Relaxed structures from a DFT study of these cases:
- interstitial O in Al3Ir (P63/mmc)
- interstitial O next to a vacancy of Al in Al3Ir (P63/mmc)
- interstitial O next to a vacancy of Ir in Al3Ir (P63/mmc)

They can include metastable forms and reference structures, such as a clean host or a free molecule. Learned potentials proposed many of the starting structures, and made any amorphous part.

A periodic cell (Al144Ir48O), relaxed in r2SCAN:
193
Lattice="0 14.7977 0 -12.8152 -7.3988 0 0 0 15.4916" pbc="T T T"
O -0.338 0.585 0
Al -2.143 1.145 0.499
Al -12.8 -2.472 0.642
Al -8.536 -2.455 0.623
Al -10.68 1.241 0.617
Al -6.403 1.235 0.614
Al -8.535 4.937 0.631
Al -4.267 4.919 0.615
Al -10.529 8.646 0.625
Al -6.399 8.619 0.624
Al -2.132 8.621 0.616
Al -4.31 12.301 0.632
Al -0.004 12.297 0.608
Al -12.804 -7.339 1.731
Ir -10.653 -1.204 1.937
Ir -6.402 -1.233 1.933
Al -12.81 -0.006 1.944
Al -8.529 0.018 1.938
Al -4.258 0.001 1.933
Ir -12.811 2.462 1.926
Ir -8.543 2.481 1.939
Ir -4.286 2.462 1.927
Al -6.405 3.699 1.936
Al -2.131 3.67 1.88
Ir -10.675 6.179 1.942
Ir -6.4 6.158 1.94
Ir -2.136 6.159 1.932
Al -4.266 7.387 1.94
Ir -8.513 9.863 1.935
Ir -4.268 9.851 1.936
Al -6.396 11.096 1.946
Al -2.135 11.085 1.939
Ir -2.153 13.534 1.948
Al -10.631 -3.669 1.963
Al -10.682 3.711 1.95
Al -8.529 7.394 2.001
Ir -12.762 -4.795 2.089
Al -2.056 1.236 3.183
Al -4.259 4.916 3.247
Al -0.009 12.399 3.231
Al -10.747 -6.149 3.251
Al -8.519 -2.453 3.261
Al -10.677 1.239 3.252
Al -6.394 1.24 3.251
Al -8.537 4.923 3.265
Al -0.008 4.938 3.279
Al -6.394 8.638 3.26
Al -2.131 8.632 3.252
Al -4.26 12.336 3.258
Al -10.673 -1.227 4.492
Al -6.398 -1.226 4.492
Al -2.144 -1.212 4.487
Al -4.229 2.442 4.47
Al -12.811 2.496 4.476
Al -8.541 2.459 4.492
Al -10.667 6.175 4.49
Al -6.396 6.167 4.491
Al -2.142 6.171 4.492
Al -8.557 9.854 4.486
Al -4.265 9.866 4.491
Al -0.005 2.492 4.557
Al -12.811 -7.393 5.807
Ir -10.677 -6.166 5.826
Al -10.675 -3.694 5.829
Ir -12.812 -2.455 5.844
Ir -8.541 -2.464 5.811
Ir -4.273 -2.468 5.81
Al -12.812 0.01 5.802
Al -8.541 0.001 5.816
Al -4.27 -0.001 5.817
Ir -10.675 1.237 5.809
Ir -6.406 1.231 5.804
Ir -2.13 1.232 5.79
Al -10.678 3.704 5.808
Al -6.402 3.697 5.788
Al -2.132 3.703 5.828
Ir -12.813 4.945 5.802
Ir -8.54 4.931 5.817
Ir -4.266 4.93 5.804
Al -8.538 7.398 5.816
Al -4.268 7.397 5.817
Ir -6.401 8.629 5.814
Ir -2.134 8.634 5.806
Al -6.409 11.095 5.801
Al -2.133 11.102 5.802
Al -10.683 -1.226 7.133
Al -6.406 -1.236 7.127
Al -8.545 2.474 7.127
Al -4.285 2.471 7.105
Al -10.677 6.166 7.129
Al -6.41 6.162 7.128
Al -2.128 6.168 7.132
Al -8.538 9.863 7.127
Al -4.271 9.865 7.126
Al 0 9.867 7.118
Al -2.135 13.553 7.116
Al -12.804 -4.925 7.158
Al -2.148 1.227 8.334
Al -12.813 -2.452 8.387
Al -8.542 -2.469 8.364
Al -10.685 1.238 8.364
Al -6.412 1.24 8.359
Al -8.545 4.934 8.373
Al -4.277 4.927 8.36
Al -10.67 8.625 8.376
Al -6.408 8.632 8.366
Al -2.131 8.632 8.363
Al -4.273 12.325 8.365
Al -0.001 12.329 8.363
Ir -4.283 2.469 9.648
Ir -8.542 -4.932 9.681
Al -10.68 -3.701 9.674
Ir -10.679 -1.236 9.688
Ir -6.411 -1.235 9.68
Ir -2.137 -1.235 9.665
Al -8.545 -0.001 9.675
Al -4.279 -0.001 9.663
Al -0.007 -0.001 9.685
Ir -8.549 2.465 9.683
Ir -0.002 2.46 9.702
Al -10.684 3.701 9.684
Al -6.418 3.702 9.689
Al -2.141 3.698 9.664
Ir -10.691 6.17 9.689
Ir -6.41 6.164 9.686
Ir -2.137 6.159 9.687
Al -8.548 7.398 9.69
Al -4.272 7.394 9.674
Al -0.001 7.392 9.704
Ir -4.272 9.858 9.678
Ir -0.001 9.861 9.675
Al -6.404 11.097 9.691
Al -2.138 11.094 9.675
Al -2.155 1.25 10.935
Al -10.693 -6.148 11.005
Al -8.555 -2.471 11
Al -10.674 1.227 10.999
Al -6.416 1.23 10.999
Al -8.572 4.944 11.016
Al -4.274 4.94 11
Al 0 4.883 11.021
Al -6.411 8.626 11
Al -2.143 8.623 11.001
Al -4.255 12.337 11.005
Al -0.014 12.325 11.002
Al -10.692 -1.242 12.241
Al -6.431 -1.248 12.231
Al -2.116 -1.166 12.241
Al -12.81 2.456 12.227
Al -8.55 2.467 12.239
Al -4.272 2.476 12.212
Al -2.128 6.147 12.244
Al -6.41 6.161 12.24
Al -8.553 9.857 12.233
Al -4.284 9.857 12.231
Al -0.042 2.399 12.309
Al -10.734 6.208 12.261
Ir -2.282 1.256 13.403
Al -4.322 -0.026 13.528
Al -10.688 3.708 13.542
Al -6.405 3.691 13.548
Ir -10.644 8.631 13.543
Al -6.411 11.087 13.545
Al -2.139 11.083 13.49
Ir -0.014 12.334 13.55
Al -10.687 -3.711 13.559
Ir -12.804 -2.456 13.564
Ir -8.546 -2.471 13.558
Al -8.566 -0.004 13.553
Ir -10.692 1.24 13.552
Ir -6.446 1.224 13.555
Al -2.113 3.681 13.612
Ir -8.542 4.927 13.565
Ir -4.266 4.929 13.559
Al -8.532 7.391 13.553
Al -4.264 7.389 13.551
Al -0.001 7.396 13.555
Ir -6.398 8.621 13.556
Ir -2.133 8.622 13.551
Ir -4.285 12.304 13.556
Al -0.057 0.02 13.761
Al -4.274 2.45 14.85
Al -10.683 -1.236 14.877
Al -6.421 -1.234 14.868
Al -8.549 2.471 14.874
Al -10.647 6.152 14.884
Al -6.4 6.157 14.875
Al -2.126 6.155 14.876
Al -8.498 9.883 14.86
Al -4.264 9.851 14.868
Al -0.008 9.86 14.86
Al -2.223 13.442 14.866
Al -12.735 -4.971 14.992

A periodic cell (Al143Ir48O), relaxed in r2SCAN:
192
Lattice="0 14.7977 0 -12.8152 -7.3988 0 0 0 15.4916" pbc="T T T"
Al -10.616 -6.129 0.594
Al -8.543 -2.458 0.62
Al -4.26 -2.459 0.63
Al -10.694 1.207 0.616
Al -6.397 1.241 0.617
Al -8.56 4.9 0.627
Al -4.302 4.933 0.616
Al -0.037 4.934 0.627
Al -6.4 8.628 0.62
Al -2.124 8.638 0.617
Al -1.995 1.164 0.659
Al -12.805 5.09 0.659
O -11.633 -6.716 1.936
Ir -8.59 -4.959 1.936
Al -10.706 -3.659 1.936
Al -6.423 -3.708 1.936
Ir -2.166 -1.251 1.936
Ir -10.661 -1.214 1.936
Ir -6.398 -1.244 1.936
Al -8.527 0.002 1.936
Al -4.253 0.023 1.936
Ir -8.549 2.455 1.936
Ir -4.337 2.481 1.936
Ir -0.111 2.633 1.936
Al -10.716 3.623 1.936
Al -6.434 3.708 1.936
Al -2.22 3.706 1.936
Ir -10.59 5.986 1.936
Ir -6.382 6.172 1.936
Ir -2.148 6.167 1.936
Al -8.521 7.355 1.936
Al -4.261 7.412 1.936
Al -0.005 7.372 1.936
Ir -0.02 9.802 1.936
Ir -4.276 9.879 1.936
Al -2.107 11.102 1.936
Al -4.26 -2.459 3.243
Al -1.995 1.164 3.214
Al -8.56 4.9 3.246
Al -0.037 4.934 3.246
Al -12.805 5.09 3.214
Al -10.616 -6.129 3.279
Al -8.543 -2.458 3.253
Al -10.694 1.207 3.257
Al -6.397 1.241 3.256
Al -4.302 4.933 3.257
Al -6.4 8.628 3.253
Al -2.124 8.638 3.256
Al -8.513 -4.915 4.5
Al -10.689 -1.246 4.49
Al -6.399 -1.233 4.488
Al -2.15 -1.242 4.478
Al -8.553 2.447 4.49
Al -4.21 2.433 4.466
Al -12.813 2.537 4.466
Al -0.009 2.524 4.494
Al -10.634 6.129 4.494
Al -6.423 6.164 4.49
Al -2.157 6.167 4.49
Al -4.267 9.872 4.488
Al -0.002 -0.001 5.744
Ir -10.694 -6.174 5.776
Al -10.681 -3.701 5.817
Al -6.399 -3.695 5.82
Ir -8.544 -2.472 5.809
Ir -4.268 -2.464 5.808
Al -8.541 -0.006 5.811
Al -4.266 0 5.822
Ir -10.675 1.23 5.812
Ir -6.402 1.226 5.814
Ir -2.129 1.231 5.817
Al -10.679 3.694 5.834
Al -6.399 3.69 5.78
Al -2.141 3.703 5.834
Ir -12.814 4.94 5.817
Ir -8.541 4.925 5.812
Ir -4.272 4.938 5.812
Ir -0.005 4.939 5.812
Al -8.546 7.399 5.817
Al -4.275 7.404 5.811
Al -0.003 7.411 5.78
Ir -6.413 8.634 5.809
Ir -2.139 8.64 5.814
Al -2.133 11.104 5.822
Al -8.533 -4.927 7.132
Al -10.687 -1.224 7.126
Al -6.407 -1.233 7.128
Al -2.12 -1.224 7.121
Al -8.531 2.468 7.126
Al -4.284 2.472 7.118
Al -0.004 2.454 7.126
Al -10.692 6.168 7.126
Al -6.404 6.155 7.126
Al -2.128 6.176 7.126
Al -4.272 9.866 7.128
Al -0.001 9.852 7.118
Al -10.676 -6.164 8.357
Al -8.545 -2.461 8.363
Al -4.267 -2.464 8.362
Al -10.675 1.239 8.364
Al -6.405 1.231 8.366
Al -2.146 1.239 8.364
Al -8.544 4.934 8.363
Al -4.265 4.933 8.364
Al 0.001 4.932 8.363
Al -6.404 8.628 8.363
Al -2.137 8.635 8.366
Al -0.001 12.32 8.364
Ir -12.813 -4.94 9.682
Ir -8.552 -4.937 9.682
Al -10.681 -3.698 9.682
Al -6.411 -3.701 9.682
Ir -10.68 -1.233 9.682
Ir -6.406 -1.232 9.682
Ir -2.132 -1.231 9.682
Al -12.813 0.003 9.682
Al -8.543 0 9.682
Al -4.271 -0.001 9.682
Al -0.002 -0.001 9.682
Ir -8.539 2.466 9.682
Ir -4.268 2.466 9.682
Al -10.676 3.701 9.682
Al -6.404 3.7 9.682
Al -2.132 3.702 9.682
Ir -10.684 6.172 9.682
Ir -6.408 6.165 9.682
Ir -2.134 6.17 9.682
Al -8.543 7.397 9.682
Al -4.272 7.399 9.682
Ir -4.27 9.866 9.682
Ir 0.001 9.868 9.682
Al -2.137 11.1 9.682
Al -10.676 -6.164 11.007
Al -8.545 -2.461 11.001
Al -4.267 -2.464 11.002
Al -10.675 1.239 11.001
Al -6.405 1.231 10.999
Al -2.146 1.239 11
Al -8.544 4.934 11.001
Al -4.265 4.933 11.001
Al 0.001 4.932 11.001
Al -6.404 8.628 11.001
Al -2.137 8.635 10.999
Al -0.001 12.32 11
Al -8.533 -4.927 12.232
Al -10.687 -1.224 12.238
Al -6.407 -1.233 12.237
Al -2.12 -1.224 12.243
Al -8.531 2.468 12.238
Al -4.284 2.472 12.247
Al -0.004 2.454 12.238
Al -10.692 6.168 12.238
Al -6.404 6.155 12.238
Al -2.128 6.176 12.238
Al -4.272 9.866 12.237
Al -0.001 9.852 12.247
Al -10.681 -3.701 13.548
Al -6.399 -3.695 13.545
Al -4.266 0 13.543
Ir -2.129 1.231 13.548
Al -10.679 3.694 13.531
Al -2.141 3.703 13.531
Ir -12.814 4.94 13.548
Al -8.546 7.399 13.548
Al -2.133 11.104 13.543
Ir -10.694 -6.174 13.589
Ir -8.544 -2.472 13.556
Ir -4.268 -2.464 13.557
Al -8.541 -0.006 13.553
Al -0.002 -0.001 13.621
Ir -10.675 1.23 13.553
Ir -6.402 1.226 13.551
Al -6.399 3.69 13.584
Ir -8.541 4.925 13.552
Ir -4.272 4.938 13.553
Ir -0.005 4.939 13.552
Al -4.275 7.404 13.553
Al -0.003 7.411 13.584
Ir -6.413 8.634 13.556
Ir -2.139 8.64 13.551
Al -8.513 -4.915 14.865
Al -10.689 -1.246 14.874
Al -6.399 -1.233 14.877
Al -2.15 -1.242 14.886
Al -8.553 2.447 14.875
Al -4.21 2.433 14.899
Al -12.813 2.537 14.899
Al -0.009 2.524 14.87
Al -10.634 6.129 14.87
Al -6.423 6.164 14.874
Al -2.157 6.167 14.875
Al -4.267 9.872 14.877

A periodic cell (Al143Ir48O), relaxed in r2SCAN:
192
Lattice="0 14.7977 0 -12.8152 -7.3988 0 0 0 15.4916" pbc="T T T"
O 0 0 0.122
Al -11.278 -6.511 0.622
Al -8.489 -2.503 0.61
Al -1.537 0.888 0.622
Al -10.738 1.204 0.61
Al -6.403 1.299 0.61
Al -4.326 4.896 0.61
Al -2.077 8.603 0.61
Al -6.412 8.698 0.61
Al 0 13.023 0.622
Al -4.321 -2.495 0.651
Al -8.494 4.904 0.651
Al 0 4.989 0.651
Al -10.624 -3.75 1.859
Ir -10.655 -1.257 1.929
Ir -2.259 -1.304 1.933
Ir -6.399 -1.2 1.929
Al -8.543 0 1.908
Al -4.255 0.073 1.859
Ir -8.577 2.457 1.929
Ir 0 2.609 1.933
Al -2.191 3.649 1.859
Al -10.751 3.677 1.859
Ir -10.556 6.094 1.933
Ir -2.16 6.141 1.929
Ir -6.416 6.199 1.929
Al -4.272 7.399 1.908
Al -8.56 7.472 1.859
Ir -4.238 9.856 1.929
Al -2.064 11.076 1.859
Ir -8.433 -4.869 1.97
Al -6.349 -3.665 2.007
Ir -4.382 2.53 1.97
Al -6.467 3.733 2.007
Al 0 7.331 2.007
Ir 0 9.738 1.97
Al -10.781 -6.224 3.134
Al -2.034 1.174 3.134
Al 0 12.449 3.134
Al -8.556 -2.47 3.247
Al -10.677 1.246 3.247
Al -6.398 1.224 3.247
Al -4.259 4.929 3.247
Al -6.417 8.623 3.247
Al -2.139 8.645 3.247
Al -4.222 -2.437 3.259
Al 0 4.875 3.259
Al -8.594 4.962 3.259
Al -8.593 -4.961 4.468
Al -10.689 -1.228 4.477
Al -6.407 -1.245 4.477
Al -2.119 -1.223 4.46
Al -4.222 2.438 4.468
Al 0 2.447 4.46
Al -8.534 2.472 4.477
Al -10.696 6.175 4.46
Al -6.408 6.154 4.477
Al -2.126 6.171 4.477
Al -4.282 9.871 4.477
Al 0 9.922 4.468
Ir -10.686 -6.169 5.783
Al -10.686 -3.699 5.793
Al -6.423 -3.708 5.805
Ir -8.551 -2.463 5.812
Ir -4.284 -2.473 5.821
Al -8.543 0 5.802
Al -4.269 -0.006 5.793
Al 0 0 5.783
Ir -10.673 1.238 5.812
Ir -6.407 1.225 5.812
Ir -2.129 1.229 5.783
Al -10.676 3.705 5.793
Al -6.392 3.691 5.805
Al -2.129 3.7 5.793
Ir -8.531 4.925 5.821
Ir -4.264 4.936 5.812
Ir 0 4.947 5.821
Al -8.546 7.393 5.793
Al -4.272 7.399 5.802
Al 0 7.416 5.805
Ir -6.409 8.624 5.812
Ir -2.142 8.637 5.812
Al -2.14 11.104 5.793
Ir 0 12.339 5.783
Al -8.55 -4.936 7.111
Al -10.674 -1.239 7.118
Al -6.405 -1.225 7.118
Al -2.148 -1.24 7.103
Al -8.552 2.465 7.118
Al -4.266 2.463 7.111
Al 0 2.48 7.103
Al -10.668 6.159 7.103
Al -6.41 6.174 7.118
Al -2.141 6.16 7.118
Al -4.264 9.863 7.118
Al 0 9.872 7.111
Al -10.695 -6.175 8.344
Al -2.12 1.224 8.344
Al 0 12.35 8.344
Al -8.528 -2.473 8.361
Al -4.288 -2.476 8.366
Al -10.693 1.223 8.361
Al -6.41 1.25 8.361
Al -8.527 4.923 8.366
Al -4.288 4.926 8.361
Al 0 4.951 8.366
Al -6.405 8.649 8.361
Al -2.122 8.621 8.361
Al -10.68 -3.699 9.648
Al -4.271 -0.001 9.648
Al -10.679 3.7 9.648
Al -2.135 3.7 9.648
Al -8.544 7.398 9.648
Al -2.136 11.099 9.648
Ir -8.54 -4.93 9.673
Al -6.405 -3.698 9.72
Ir -10.68 -1.231 9.676
Ir -6.409 -1.234 9.676
Ir -2.131 -1.23 9.669
Al -8.543 0 9.669
Al 0 0 9.719
Ir -8.542 2.466 9.676
Ir -4.276 2.469 9.673
Ir 0 2.46 9.669
Al -6.41 3.701 9.72
Ir -10.685 6.169 9.669
Ir -6.406 6.164 9.676
Ir -2.135 6.168 9.676
Al -4.272 7.399 9.669
Al 0 7.396 9.72
Ir -4.274 9.865 9.676
Ir 0 9.861 9.673
Al -10.631 -6.138 10.983
Al -8.582 -2.461 10.996
Al -4.229 -2.441 11.006
Al -6.393 1.197 10.996
Al -10.656 1.264 10.996
Al -2.185 1.261 10.983
Al -4.233 4.938 10.996
Al 0 4.883 11.006
Al -8.587 4.957 11.006
Al -6.422 8.596 10.996
Al -2.16 8.662 10.996
Al 0 12.275 10.983
Al -6.421 -1.292 12.236
Al -10.724 -1.192 12.236
Al -2.037 -1.176 12.243
Al 0 2.353 12.243
Al -8.486 2.484 12.236
Al -6.395 6.107 12.236
Al -10.778 6.223 12.243
Al -2.091 6.206 12.236
Al -4.329 9.883 12.236
Al -8.505 -4.911 12.268
Al -4.31 2.488 12.268
Al 0 9.821 12.268
Ir -10.655 -6.152 13.518
Al -10.675 -3.687 13.472
Ir -8.548 -2.45 13.541
Al -8.543 0 13.521
Al -4.284 -0.003 13.472
Ir -10.663 1.229 13.541
Ir -6.419 1.221 13.541
Ir -2.16 1.247 13.518
Al -10.671 3.69 13.472
Al -2.14 3.711 13.472
Ir -4.267 4.948 13.541
Al -8.531 7.396 13.472
Al -4.272 7.399 13.521
Ir -6.396 8.62 13.541
Ir -2.152 8.628 13.541
Al -2.144 11.089 13.472
Ir 0 12.303 13.518
Ir -4.306 -2.486 13.552
Ir -8.509 4.913 13.552
Ir 0 4.972 13.552
Al -6.447 -3.722 13.666
Al -6.368 3.677 13.666
Al 0 7.444 13.666
Al 0 0 13.777
Al -2.332 -1.346 14.842
Al 0 2.693 14.842
Al -10.483 6.052 14.842
Al -10.639 -1.264 14.872
Al -6.401 -1.183 14.872
Al -8.59 2.447 14.872
Al -2.176 6.135 14.872
Al -6.414 6.216 14.872
Al -4.225 9.845 14.872
Al -8.732 -5.042 14.957
Al -4.083 2.357 14.957
Al 0 10.083 14.957

A periodic cell (Al143Ir48O), relaxed in r2SCAN:
192
Lattice="0 14.7977 0 -12.8152 -7.3988 0 0 0 15.4916" pbc="T T T"
Al -8.55 -2.47 0.646
Al -4.246 -2.444 0.628
Al -10.704 1.18 0.619
Al -6.376 1.244 0.628
Al -4.256 4.909 0.631
Al -8.576 4.977 0.626
Al -6.466 8.637 0.619
Al -2.114 8.582 0.626
Al -0.012 12.357 0.631
Al -2.132 1.235 0.738
Al -10.744 -6.161 0.764
Al -0.029 4.874 0.764
Ir -0.065 2.429 1.702
Ir -8.466 -4.882 1.913
Al -6.369 -3.665 1.935
Ir -10.597 -1.191 1.913
Ir -6.353 -1.202 1.943
Al -8.494 0.016 1.935
Ir -8.551 2.47 1.941
Ir -4.373 2.51 1.899
Al -10.705 3.649 1.909
Al -6.453 3.747 1.927
Ir -10.686 6.073 1.903
Ir -6.485 6.209 1.938
Ir -2.219 6.206 1.903
Al -4.328 7.402 1.909
Ir -0.001 9.776 1.938
Ir -4.273 9.857 1.941
Al -2.118 11.035 1.927
Ir -2.149 13.455 1.899
Al -10.656 -3.686 2.031
Al -4.189 0.048 2.035
Al 0.001 7.28 2.047
Al -8.646 7.459 2.047
Al -2.171 3.707 2.11
Al -0.011 14.763 2.11
Al -10.67 1.237 3.245
Al -6.4 8.639 3.245
Al -8.535 -2.462 3.288
Al -6.379 1.26 3.262
Al -12.808 4.941 3.273
Al -8.58 4.934 3.256
Al -4.261 4.935 3.273
Al -2.152 8.6 3.256
Al -4.234 12.343 3.262
Al -11.183 -5.857 3.561
Al -12.799 -3.057 3.561
Al -1.566 1.562 3.567
O -11.178 -3.987 3.799
Al -2.124 -1.099 4.427
Al -4.15 2.409 4.427
Al -2.027 6.124 4.445
Al -10.66 6.281 4.445
Al -10.777 -1.181 4.472
Al -6.412 -1.235 4.496
Al -8.532 2.463 4.494
Al -6.398 6.151 4.486
Al -8.547 9.754 4.472
Al -4.269 9.876 4.494
Al -0.008 9.881 4.486
Al -12.795 -7.272 5.524
Al -2.016 3.654 5.524
Al -10.76 -3.746 5.584
Ir -8.57 -2.482 5.834
Ir -4.334 -2.491 5.814
Al -8.591 -0.02 5.814
Al -4.323 -0.03 5.842
Ir -6.46 1.192 5.814
Ir -10.678 1.298 5.803
Al -6.344 3.65 5.786
Al -10.66 3.761 5.78
Ir -8.464 4.884 5.809
Ir -4.233 4.919 5.816
Ir -12.807 4.973 5.816
Al -4.208 7.385 5.78
Ir -6.351 8.601 5.803
Ir -2.138 8.725 5.809
Al -6.448 11.067 5.814
Al -2.146 11.178 5.786
Ir -2.229 1.179 5.91
Ir -0.005 5.097 5.939
Al -8.465 7.34 5.878
Al -0.012 7.497 5.878
Ir -10.54 8.546 5.939
Al -12.801 -4.924 6.922
Al -8.616 -4.919 7.117
Al -10.704 -1.302 7.117
Al -6.437 -1.25 7.13
Al -2.073 -1.171 7.093
Al -12.813 2.535 7.119
Al -8.537 2.471 7.121
Al -4.187 2.49 7.093
Al -6.347 6.133 7.119
Al -2.124 6.097 7.112
Al -10.733 6.211 7.112
Al -4.264 9.869 7.121
Al -4.245 -2.449 8.347
Al -10.681 1.216 8.345
Al -6.379 1.247 8.347
Al -8.553 4.948 8.346
Al -6.424 8.639 8.345
Al -2.127 8.616 8.346
Al -10.721 -6.15 8.401
Al -8.553 -2.472 8.373
Al -2.08 1.265 8.384
Al -4.249 4.915 8.366
Al -0.007 4.889 8.401
Al -0.003 12.36 8.366
Al -12.812 -7.397 9.698
Ir -12.811 -4.93 9.673
Ir -8.534 -4.922 9.707
Al -10.676 -3.697 9.689
Al -6.398 -3.694 9.678
Ir -10.665 -1.23 9.707
Ir -6.4 -1.229 9.691
Al -12.813 -0.007 9.679
Al -8.534 0.005 9.678
Al -4.26 0.007 9.665
Ir -12.813 2.463 9.68
Ir -8.54 2.469 9.688
Ir -4.274 2.476 9.689
Al -10.678 3.693 9.669
Al -6.41 3.705 9.678
Al -2.133 3.701 9.698
Ir -10.682 6.155 9.704
Ir -6.409 6.17 9.68
Ir -2.146 6.169 9.704
Al -8.549 7.404 9.679
Al -4.276 7.403 9.669
Ir -4.268 9.867 9.688
Al -2.132 11.093 9.678
Ir -2.128 13.558 9.689
Al -8.542 -2.466 11.007
Al -4.273 -2.464 10.992
Al -12.809 -2.449 11.014
Al -10.675 1.234 10.991
Al -6.407 1.231 10.992
Al -2.151 1.225 11.002
Al -12.81 4.928 11.001
Al -8.547 4.928 10.993
Al -4.273 4.939 11.001
Al -10.662 8.628 11.014
Al -6.404 8.635 10.991
Al -2.142 8.631 10.993
Al -6.412 -1.236 12.248
Al -8.543 2.462 12.247
Al -4.279 2.468 12.242
Al -0.006 2.463 12.209
Al -6.412 6.167 12.242
Al -4.275 9.868 12.247
Al -0.001 9.861 12.242
Al -2.138 13.557 12.242
Al -10.673 -1.222 12.257
Al -10.676 6.161 12.25
Al -2.138 6.171 12.25
Al -8.53 9.865 12.257
Al -10.687 -3.704 13.549
Ir -4.281 -2.47 13.549
Ir -10.682 1.242 13.546
Ir -6.415 1.227 13.549
Ir -2.15 1.225 13.543
Ir -8.537 4.932 13.549
Ir -6.401 8.625 13.546
Ir -2.134 8.638 13.549
Ir -8.549 -2.47 13.56
Al -8.553 -0.003 13.578
Al -4.28 -0.005 13.554
Al -0.004 0.002 13.556
Al -10.679 3.707 13.563
Al -6.406 3.694 13.565
Al -2.136 3.695 13.556
Ir -4.271 4.929 13.552
Ir -0.002 4.941 13.559
Al -8.539 7.397 13.567
Al -4.265 7.395 13.563
Al 0 7.404 13.567
Ir -10.673 8.627 13.559
Al -6.415 11.091 13.578
Al -2.14 11.103 13.565
Ir -0.003 12.333 13.552
Al -0.008 2.461 14.794
Al -8.599 -4.942 14.891
Al -10.716 -1.277 14.891
Al -6.406 -1.232 14.889
Al -2.136 -1.202 14.875
Al -8.551 2.472 14.894
Al -4.245 2.45 14.875
Al -2.11 6.133 14.88
Al -10.695 6.205 14.88
Al -6.403 6.163 14.887
Al -4.271 9.855 14.894
Al 0 9.871 14.887
